Simulation summary

With LAK ΔSCF on r²SCAN geometries, we obtain for a Ti atom (bonded to 6 N at 1.84 to 2.40 Å; bonded to the added N; 0.3 Å outside the electrode's outer plane) at N on O's site (2.1 Å into the monoclinic HfO2(010) from the electrode's outer plane) in a stack of monoclinic HfO2(010) between TiN(001) electrodes with 3.7 more O per nm² (remark: atoms' shifts narrowly missed their lab check; one small model of the interface) a Ti 2p core-level shift (CLS) referenced to the same atom in the defect-free cell of 0.09 eV.
With r²SCAN ΔSCF, we obtain for a Ti atom (bonded to 1 O at 1.98 Å and 5 N at 2.03 to 2.18 Å; 2.9 Å from the defect's centre; in the electrode's outer plane) at N on O's site (0.7 Å outside the electrode's outer plane) in a stack of m-ZrO<sub>2</sub>(010) with TiN(001) top and bottom electrodes and 5.5 additional O atoms per nm² (remark: atoms' shifts narrowly missed their lab check; one small model of the interface; includes a wider rearrangement of the stack; atoms move off their sites) a Ti 2p core-level shift (CLS) referenced to the same atom in the defect-free cell of -0.56 eV.